| Formula | Space group | Theory | Result |
|---|---|---|---|
| lutetium niobate (LuNbO₄) | P2/c | r2SCAN shifted to the HSE06 gap | direct optical absorption onset E_onset at 1 μm⁻¹ 5.31 eV; calculated onset–gap separation (E_onset − E_gap) 0.34 eV; direct optical absorption onset E_onset at 10 μm⁻¹ 5.62 eV; α_dir(589 nm) 0.00 per μm; limiting efficiency of a 0.5-micrometre-thick solar cell based on the direct absorption spectrum 0.0 % |
| Ce1 Rh1 Sn1 | P-62m | r2SCAN meta-GGA | d(log moment)/d(log volume) 3.51; bulk modulus of elasticity 101 GPa |